Simulation summary

Task: estimate the r2SCAN result for Pr2NpO6 (praseodymium neptunium oxide) [Pnnm, orthorhombic].
Answer: me* along b 4.1 m_e, me*[001] 14 m_e and electron effective mass me* along the a direction 25 m_e

Q: What does r2SCAN give for Mg2PdF8 (magnesium palladium fluoride) [C2/m, monoclinic]?
A: The cell volume per atom is 12 A^3/atom.

Task: estimate the r²SCAN+rVV10 result for KCuZrTe2Se [Cmcm, orthorhombic].
Answer: distance between the nearest copper and selenium atoms 2.45 Å, distance between the nearest copper and tellurium atoms 2.57 Å, distance between the nearest zirconium and selenium atoms 2.76 Å and distance between the nearest potassium and selenium atoms 3.33 Å

Task: estimate the r2SCAN result for Li8Sm7Ge10 [Cmmm].
Answer: DOS at the Fermi level 0.15 per eV per atom

Task: estimate the r2SCAN result for NASICON-type silver titanium phosphate.
Answer: number of 2p electrons per oxygen atom in filled states 5.0 and mean energy of the filled oxygen 2p states measured from the valence band edge -3.76 eV

Task: estimate the r2SCAN result for YMgCu4 [F-43m].
Answer: N_4d(EF) of Y in states/(eV·Y atom) 0.69 and N_3d(EF) of Cu in states/(eV·Cu atom) 0.092

Task: estimate the r2SCAN result for LaIr2B2N [I4/mmm].
Answer: real part of the dielectric constant at a wavelength of 633 nm 10 and imaginary part of the dielectric function at 633 nm 13

Q: What does r2SCAN give for Rb3(AsF6)Cl2 [C2/m, monoclinic]?
A: The ΔE_hull is 62 meV/atom, the atomization energy per atom is 3.53 eV/atom and the theoretical density is 2.91 g/cm³.